Simulation summary

W6OsHfBa16O40 (space group P1, triclinic) / r2SCAN / shear modulus: 44 GPa / Young's modulus: 111 GPa
CaSr2F6 (space group Immm, orthorhombic) / r2SCAN+rVV10 / volume: 15.0 Å³/atom